DFT results

r2SCAN+rVV10 gives CdMnIn4Se8 in P-4 a minimum Mn–Se interatomic distance of 2.55 angstrom, a minimum In–Se interatomic distance of 2.60 angstrom and a minimum Cd–Se interatomic distance of 2.64 angstrom.

DFT (r2SCAN) gives HfTa6Mo2 intermetallic in C2/m a minimum Ta–Mo interatomic distance of 2.73 angstrom and a minimum Hf–Mo interatomic distance of 2.89 angstrom.